DFT results

When LuYFe₄ in F4̄3m is calculated with PET-OMat-S (machine-learned potential), the K0 is 69 GPa. We ran PBE on BaAl₂SnO₆ in R32 (under 3 GPa pressure) and found that its dilatation ΔV/V is -2.054 %. We ran revTPSS on CsLuHf₂O₆ in Amm2 (under 1.5 GPa pressure) and found that its conduction-band effective mass is 1.01 m₀. When Pb₃SSe₂ in P3̄m1 is calculated with PBE (remark: doubtful: it includes the strain energy of another functional's geometry), the ΔEf is -0.55 eV/atom. We ran PBE on MnFePtPd in Pmmm (at the lattice parameters of MnFePtNi) and found that its N(E) within ~0.2 eV of EF is 1.114 states/eV per atom, its spin polarisation of the electronic states near the Fermi level is -19.92 % and its largest atomic spin magnetic moment is 3.261 μ_B. When Cs2RbFe3F9 in R-3m is calculated with PBE+U, the V/N is 17.6 Å3/atom. We ran PBEsol on InAl₂N₃ in Cmc2₁ (-1.5% strain applied along the [001] axis) (remark: doubtful) and found that its directionally averaged hole effective mass (harmonic mean) is 0.704 m₀. When NaLa₄CoO₈ in Cmmm is calculated with r2SCAN, the largest atomic spin magnetic moment is 0.000 μ_B.